Crystal	Symmetry	System	expt.	Method	Remark	Result
IrSi2	C2/m	-	-	TM	doubtful: it includes the strain energy of another functional's geometry	formation energy from the elements -0.55 eV atom⁻¹
GdScCu4	Pmma	SL with (m, n) = (1, 1)	-	MS-PBEl	-	density of states N(E) averaged over approximately E_F ± 0.4 eV 0.640 states/eV per atom; spin polarisation in the vicinity of the Fermi level 2.23 %; maximum spin magnetic moment on a single atom 6.946 μ_B
ordered Ba0.5Sr0.5C2	C2/m	SL with (m, n) = (2, 2)	-	rMS-RPBEl	-	formation energy from the elements -0.09 eV atom⁻¹
LiBS2	I-42d	-	-	PBEsol	-	formation energy from the elements -0.85 eV atom⁻¹
BaSrIn2Sn2H2	Pc	SL with (m, n) = (2, 2)	-	B3LYP	-	theoretical band gap 1.26 eV
SrCaMgGa7	P-4m2	2 + 2 superlattice	-	r2SCAN	-	atomic volume 20.8 Å³ per atom
FeCo2Pt2Pd3	I4mm	SL with (m, n) = (1, 1)	-	PBEsol	-	atomic volume 13.4 Å³ per atom
Zr2TeSeS2	Pm	1 + 1 superlattice	-	rev-vdW-DF2	-	atomic volume 25.3 Å³ per atom
cobalt monoboride	Pnma	-	-	PBEsol+DMFT	-	maximum long-time d-shell magnetic moment in the paramagnetic phase 0.000 μ_B; maximum short-time (τ = 0) d-shell moment 1.402 μ_B; quasiparticle mass enhancement 1.286
antifluorite magnesium methanide	-	-	bulk modulus 87 GPa (cubic)	r2SCAN	-	B_0 98 GPa
PdAu4	Immm	-	-	optB86b-vdW	doubtful: it includes the strain energy of another functional's geometry	formation energy from the elements -0.06 eV atom⁻¹
ordered Zr0.5Ti0.5Al3	I4mm	SL with (m, n) = (1, 1)	-	WC	-	density of states N(E) averaged over approximately E_F ± 0.4 eV 0.324 states/eV per atom
Sc4Hf2TlIn	P4/mmm	1 + 1 superlattice	-	PET-OMat-S (machine-learned potential)	-	atomic volume 23.1 Å³ per atom
Pb5SnS6	P4/mmm	-	-	HSE06	-	formation energy from the elements -0.53 eV atom⁻¹
Zn2SnGeAs4	Pc	2 + 2 superlattice	-	HSE06	doubtful: a label or description may not fit the structure that was computed	formation energy from the elements -0.25 eV atom⁻¹
Li2MnCl4	Cmmm	-	-	r2SCAN	-	longitudinal wave velocity of the polycrystalline aggregate 4.354 km s⁻¹; aggregate shear-wave velocity V_S 2.524 km s⁻¹; Debye characteristic temperature from elastic data 308.3 K
TiAu2	I4/mmm	-	-	PBEsol	-	net spin moment 0.10 μ_B/atom
MgAlB4	P6/mmm	SL with (m, n) = (2, 2)	-	r2SCAN	-	density of states N(E) averaged over approximately E_F ± 0.4 eV 0.098 states/eV per atom
InCu	P63/mmc	-	-	HSE06	-	density of states N(E) averaged over approximately E_F ± 0.4 eV 0.375 states/eV per atom
Ti2MoCo	P4/mmm	-	-	HSE06	-	density of states N(E) averaged over approximately E_F ± 0.4 eV 0.630 states/eV per atom; spin polarisation in the vicinity of the Fermi level -1.40 %; maximum spin magnetic moment on a single atom 1.538 μ_B
Pd2Pt2NiCu3	P4mm	SL with (m, n) = (1, 1)	-	SevenNet-0 (machine-learned potential)	-	atomic volume 13.7 Å³ per atom
CoAg2NiAl4	Pmmm	-	-	PBEsol+DMFT	-	theoretical band gap 0.00 eV
W2C3	Cmcm	-	-	PET-OMat-S (machine-learned potential)	-	formation energy from the elements 0.84 eV atom⁻¹
TiTa	Pmmn	-	-	r2SCAN	-	D_calc 10.79 g/cm^3; mean nearest-neighbour (NN) spacing 2.816 Å; a 3.355 Å; cell length b 4.478 Å; lattice constant c 9.377 Å; average nearest-neighbor distance around Ta (CN = 8) 2.855 Å